According to PBE, Cd1 Cr2 Se4 (#227) (at the lattice parameters of ZnCr₂Se₄) has a largest local magnetic moment (spin contribution) of 2.935 μB.
According to PBE, Gd3 In1 N1 (#221) has a largest local magnetic moment (spin contribution) of 6.849 μB.